## CsK<sub>3</sub>Ge<sub>9</sub> (space group I4mm)
QSGW with the vertex results
E<sub>g</sub> (QSGW with vertex corrections): 2.09 eV
minimum direct band gap from QSGW with vertex corrections: 2.21 eV